First-principles data

Hf0.5Zr0.5O2:Zn (Pca2₁, 3.12% cation-site substitution, 1.56% of O sites vacant for charge balance), ε_biax = +2%, (111) film, one Zr16Hf15ZnO63 SQS, monodomain, axes: 1 long, 3 along P (P = 0 in fluorite) by r²SCAN+rVV10 (remark: not checked against measurements) -> piezoelectric constant d33,f of a clamped film (along its normal) 0.22 pm/V
ZrO2:(Sr,W) in the polar Pca2₁ phase, on 6.25% and 6.25% of cation sites respectively, 0 GPa, Zr28Sr2W2O64 quasirandom supercell, single configuration, single domain, 1-axis on the long axis, 3-axis on the polarization vector as defined from cubic fluorite by DFT-r2SCAN (remark: not checked against measurements) -> piezoelectric constant d33,f of a clamped film (along c) -8.64 pm/V
polar orthorhombic (Pca21) Hf0.25Zr0.75O2 with Ga on 12.5% of the cation sites and compensating vacancies on 3.12% of the O sites, stress-free, one quasi-random Zr21Hf7Ga4O62 cell, single domain, axis 1 the long one and 3 along the polarization as counted from fluorite by DFT (LDA) (remark: not checked against measurements; the polar phase is strongly distorted) -> piezoelectric constant d33,f of a clamped film (along c) -4.77 pm/V
Hf0.5Zr0.5O2:Sr (Pca2₁, 6.25% cation-site substitution, 3.12% of O sites vacant for charge balance), ε_biax = +2%, (001) film, one Hf15Zr15Sr2O62 SQS, monodomain, axes: 1 long, 3 along P (P = 0 in fluorite) by DFT-r2SCAN (remark: not checked against measurements) -> piezoelectric constant d33,f of a clamped film (along its normal) -6.31 pm/V
wurtzite-structure GaN containing 16.7 at.% calcium and 16.7 at.% zirconium relative to total cations, (0001) layer biaxially strained by -2%, one quasi-random Ga32Ca8Zr8N48 structure, one polar domain by DFT-r2SCAN (remark: the same calculation in r2SCAN+rVV10 missed its lab check) -> piezoelectric constant d33,f of a clamped film (along its normal) 3.27 pm/V